First-principles data

crystal & space group & method & result \\
\hline
eta-Ti$_3$NiAl$_2$N & - & DFT-r2SCAN & free-carrier plasma energy without interband screening 1.61 eV; first (lowest) plasmon energy 17.87 eV; LSPR quality factor −ε′/ε″ (λ = 633 nm) 0.05; α$_s$ (opaque sample) 45 %; visible light transmittance of a 10 nm film 30 %; ⟨ε$_2$^inter⟩ (800–2500 nm) 42 \\
CaAuSi & P-6m2 & DFT-r2SCAN & free-carrier plasma energy without interband screening 5.44 eV; minimum unscreened plasma energy over polarizations 4.52 eV; first (lowest) plasmon energy 3.38 eV; photon-energy span of the clear window above the plasmon 0.00 eV; LSPR quality factor −ε′/ε″ (λ = 633 nm) 0.71; α$_s$ (opaque sample) 42 % \\
K$_2$RhBr$_2$Cl$_4$ & I4/mmm & r2SCAN+rVV10 & free-carrier plasma energy without interband screening 1.46 eV; minimum unscreened plasma energy over polarizations 1.32 eV; first (lowest) plasmon energy 0.76 eV; photon-energy span of the clear window above the plasmon 1.60 eV; α$_s$ (opaque sample) 85 %; visible light transmittance of a 10 nm film 89 % \\
intermetallic Hf$_2$Ir$_2$Sn & P4/mbm & DFT-r2SCAN & free-carrier plasma energy without interband screening 2.88 eV; minimum unscreened plasma energy over polarizations 2.81 eV; first (lowest) plasmon energy 14.24 eV; LSPR quality factor −ε′/ε″ (λ = 633 nm) 0.02; α$_s$ (opaque sample) 42 %; visible light transmittance of a 10 nm film 24 % \\
SrPd2Sb & R-3m & DFT-r2SCAN & free-carrier plasma energy without interband screening 4.84 eV; minimum unscreened plasma energy over polarizations 1.36 eV; first (lowest) plasmon energy 2.65 eV; photon-energy span of the clear window above the plasmon 0.00 eV; LSPR quality factor −ε′/ε″ (λ = 633 nm) 0.22; α$_s$ (opaque sample) 45 % \\
AuSb (gold antimonide) & Cm & DFT-r2SCAN & free-carrier plasma energy without interband screening 6.52 eV; minimum unscreened plasma energy over polarizations 5.51 eV; first (lowest) plasmon energy 10.39 eV; LSPR quality factor −ε′/ε″ (λ = 633 nm) 1.3; α$_s$ (opaque sample) 17 %; visible light transmittance of a 10 nm film 13 % \\
AuAlTe (gold aluminum telluride) & C2/m & r2SCAN+rVV10 & free-carrier plasma energy without interband screening 1.55 eV; minimum unscreened plasma energy over polarizations 1.30 eV; first (lowest) plasmon energy 15.81 eV; α$_s$ (opaque sample) 57 %; visible light transmittance of a 10 nm film 35 %; energy width ΔE of the hyperbolic window 0.00 eV \\
CuAl$_2$S$_4$ (copper aluminum sulfide) & Fd$\bar{3}$m & DFT-r2SCAN & free-carrier plasma energy without interband screening 2.60 eV; first (lowest) plasmon energy 1.69 eV; photon-energy span of the clear window above the plasmon 3.00 eV; α$_s$ (opaque sample) 64 %; visible light transmittance of a 10 nm film 92 %; ⟨ε$_2$^inter⟩ (800–2500 nm) 6.0 \\
intermetallic Sc$_2$MgSn$_2$ & P4/mbm & DFT-r2SCAN & free-carrier plasma energy without interband screening 2.72 eV; minimum unscreened plasma energy over polarizations 2.59 eV; first (lowest) plasmon energy 13.99 eV; α$_s$ (opaque sample) 49 %; visible light transmittance of a 10 nm film 29 %; energy width ΔE of the hyperbolic window 0.00 eV \\
LaRhGe$_2$ (lanthanum rhodium germanide) & Cmcm & DFT-r2SCAN & free-carrier plasma energy without interband screening 4.61 eV; minimum unscreened plasma energy over polarizations 2.57 eV; α$_s$ (opaque sample) 46 %; visible light transmittance of a 10 nm film 33 %; ⟨ε$_2$^inter⟩ (800–2500 nm) 23 \\
ordered Ta$_{0.5}$Nb$_{0.5}$Fe & Fm$\bar{3}$m & DFT-r2SCAN & free-carrier plasma energy without interband screening 5.33 eV; first (lowest) plasmon energy 20.78 eV; α$_s$ (opaque sample) 41 %; visible light transmittance of a 10 nm film 19 %; ⟨ε$_2$^inter⟩ (800–2500 nm) 31 \\
Ag2CuS2 & Immm & DFT-r2SCAN & free-carrier plasma energy without interband screening 3.50 eV; minimum unscreened plasma energy over polarizations 1.30 eV; first (lowest) plasmon energy 13.11 eV; interband transition threshold 0.80 eV; α$_s$ (opaque sample) 66 %; visible light transmittance of a 10 nm film 54 % \\
La$_2$Pd$_2$SiP & P$\bar{6}$m2 & DFT-r2SCAN & free-carrier plasma energy without interband screening 3.16 eV; minimum unscreened plasma energy over polarizations 0.93 eV; first (lowest) plasmon energy 13.68 eV; α$_s$ (opaque sample) 51 %; visible light transmittance of a 10 nm film 44 %; energy width ΔE of the hyperbolic window 0.08 eV \\
YSc3Al8 & R3m & DFT-r2SCAN & free-carrier plasma energy without interband screening 3.77 eV; minimum unscreened plasma energy over polarizations 3.69 eV; first (lowest) plasmon energy 14.93 eV; LSPR quality factor −ε′/ε″ (λ = 633 nm) 0.01; α$_s$ (opaque sample) 41 %; visible light transmittance of a 10 nm film 16 % \\
NaSi17 & Fd-3m & DFT-r2SCAN & free-carrier plasma energy without interband screening 1.41 eV; first (lowest) plasmon energy 16.04 eV; α$_s$ (opaque sample) 69 %; visible light transmittance of a 10 nm film 58 %; ⟨ε$_2$^inter⟩ (800–2500 nm) 6.8 \\
intermetallic CaTaRh & P4/nmm & DFT-r2SCAN & free-carrier plasma energy without interband screening 4.00 eV; minimum unscreened plasma energy over polarizations 1.66 eV; first (lowest) plasmon energy 13.01 eV; α$_s$ (opaque sample) 53 %; visible light transmittance of a 10 nm film 31 %; energy width ΔE of the hyperbolic window 0.06 eV \\
V$_{12}$Ge$_3$As & Pmmm & DFT-r2SCAN & free-carrier plasma energy without interband screening 3.08 eV; first (lowest) plasmon energy 20.82 eV; α$_s$ (opaque sample) 38 %; visible light transmittance of a 10 nm film 14 %; energy width ΔE of the hyperbolic window 0.00 eV; ⟨ε$_2$^inter⟩ (800–2500 nm) 45 \\
ScTiNi4 & F-43m & DFT-r2SCAN & free-carrier plasma energy without interband screening 3.30 eV; first (lowest) plasmon energy 9.76 eV; LSPR quality factor −ε′/ε″ (λ = 633 nm) 0.92; α$_s$ (opaque sample) 32 %; visible light transmittance of a 10 nm film 22 %; ⟨ε$_2$^inter⟩ (800–2500 nm) 62 \\
CaCu$_2$P$_2$ (calcium copper phosphide) & I4/mmm & DFT-r2SCAN & free-carrier plasma energy without interband screening 2.90 eV; minimum unscreened plasma energy over polarizations 2.85 eV; first (lowest) plasmon energy 17.05 eV; α$_s$ (opaque sample) 58 %; visible light transmittance of a 10 nm film 31 %; energy width ΔE of the hyperbolic window 0.06 eV \\
ScMgAl & P63/mmc & DFT-r2SCAN & free-carrier plasma energy without interband screening 3.09 eV; minimum unscreened plasma energy over polarizations 2.89 eV; first (lowest) plasmon energy 13.51 eV; α$_s$ (opaque sample) 43 %; visible light transmittance of a 10 nm film 20 %; energy width ΔE of the hyperbolic window 0.00 eV \\
intermetallic Y$_2$Pt & Pnma & DFT-r2SCAN & free-carrier plasma energy without interband screening 2.51 eV; minimum unscreened plasma energy over polarizations 1.81 eV; first (lowest) plasmon energy 12.79 eV; α$_s$ (opaque sample) 49 %; visible light transmittance of a 10 nm film 30 %; energy width ΔE of the hyperbolic window 0.00 eV \\
intermetallic Ca$_2$Pd$_3$GaAl$_4$ & P$\bar{4}$m2 & DFT-r2SCAN & free-carrier plasma energy without interband screening 5.18 eV; minimum unscreened plasma energy over polarizations 3.52 eV; first (lowest) plasmon energy 13.34 eV; LSPR quality factor −ε′/ε″ (λ = 633 nm) 1.1; α$_s$ (opaque sample) 27 %; visible light transmittance of a 10 nm film 33 % \\
intermetallic Ca$_4$RhIn & C2/c & DFT-r2SCAN & free-carrier plasma energy without interband screening 2.34 eV; minimum unscreened plasma energy over polarizations 2.09 eV; first (lowest) plasmon energy 8.55 eV; LSPR quality factor −ε′/ε″ (λ = 633 nm) 0.66; α$_s$ (opaque sample) 40 %; visible light transmittance of a 10 nm film 41 % \\
ordered NiSn$_{0.5}$Ge$_{0.5}$ & P$\bar{6}$m2 & DFT-r2SCAN & free-carrier plasma energy without interband screening 7.01 eV; minimum unscreened plasma energy over polarizations 4.93 eV; first (lowest) plasmon energy 16.17 eV; LSPR quality factor −ε′/ε″ (λ = 633 nm) 0.03; α$_s$ (opaque sample) 36 %; visible light transmittance of a 10 nm film 26 % \\
CaMg14Zr & P-6m2 & DFT-r2SCAN & free-carrier plasma energy without interband screening 3.55 eV; minimum unscreened plasma energy over polarizations 3.11 eV; first (lowest) plasmon energy 11.10 eV; LSPR quality factor −ε′/ε″ (λ = 633 nm) 1.2; α$_s$ (opaque sample) 22 %; visible light transmittance of a 10 nm film 24 % \\
intermetallic SrPt$_5$Al$_2$ & Immm & DFT-r2SCAN & free-carrier plasma energy without interband screening 4.70 eV; minimum unscreened plasma energy over polarizations 3.68 eV; α$_s$ (opaque sample) 41 %; visible light transmittance of a 10 nm film 19 %; energy width ΔE of the hyperbolic window 0.00 eV; ⟨ε$_2$^inter⟩ (800–2500 nm) 28 \\
intermetallic Rh$_6$Ga$_5$Sn & Cmmm & DFT-r2SCAN & free-carrier plasma energy without interband screening 5.66 eV; minimum unscreened plasma energy over polarizations 4.87 eV; first (lowest) plasmon energy 18.53 eV; α$_s$ (opaque sample) 44 %; visible light transmittance of a 10 nm film 29 %; energy width ΔE of the hyperbolic window 0.00 eV \\
Ca$_3$ZnGa$_3$Ge$_2$ (calcium zinc gallium germanide) & P$\bar{6}$2m & DFT-r2SCAN & free-carrier plasma energy without interband screening 3.51 eV; minimum unscreened plasma energy over polarizations 3.39 eV; first (lowest) plasmon energy 13.42 eV; α$_s$ (opaque sample) 40 %; visible light transmittance of a 10 nm film 13 %; energy width ΔE of the hyperbolic window 0.00 eV \\
intermetallic SrAgAl & P2$_1$/c & DFT-r2SCAN & free-carrier plasma energy without interband screening 2.94 eV; minimum unscreened plasma energy over polarizations 2.43 eV; first (lowest) plasmon energy 9.91 eV; LSPR quality factor −ε′/ε″ (λ = 633 nm) 0.75; α$_s$ (opaque sample) 37 %; visible light transmittance of a 10 nm film 36 % \\
ZrP & Fm-3m & DFT-r2SCAN & free-carrier plasma energy without interband screening 6.69 eV; first (lowest) plasmon energy 18.87 eV; LSPR quality factor −ε′/ε″ (λ = 633 nm) 0.07; α$_s$ (opaque sample) 40 %; visible light transmittance of a 10 nm film 44 %; ⟨ε$_2$^inter⟩ (800–2500 nm) 14 \\
intermetallic Au$_9$Sn & C2/m & DFT-r2SCAN & free-carrier plasma energy without interband screening 6.85 eV; minimum unscreened plasma energy over polarizations 6.36 eV; LSPR quality factor −ε′/ε″ (λ = 633 nm) 1.9; α$_s$ (opaque sample) 23 %; visible light transmittance of a 10 nm film 40 %; energy width ΔE of the hyperbolic window 0.00 eV \\
intermetallic Ag$_6$ZnAl & P4/mmm & DFT-r2SCAN & free-carrier plasma energy without interband screening 8.05 eV; minimum unscreened plasma energy over polarizations 7.90 eV; LSPR quality factor −ε′/ε″ (λ = 633 nm) 1.7; α$_s$ (opaque sample) 16 %; visible light transmittance of a 10 nm film 37 %; energy width ΔE of the hyperbolic window 0.00 eV \\